compound, space group, system, functional, a [Å], cell parameter along the c axis [Å], mean dopant-site bond length (CN = 10) [Å], ΔV/V (per-atom volumes) [%]
V2CoNiSi2, P-4m2, "Cr substituting for V, 1 in 8", DFT-PBE, 3.853, 5.455, 2.597, 0.223